DFT results

Within rev-vdW-DF2, Sc3BiSe4TeS (Cm) is found to have an energy of mixing ΔE_mix (reference states: Bi4Se4TeS and Sc4Se4TeS, both in space group C2/m) of 11.83 meV per atom.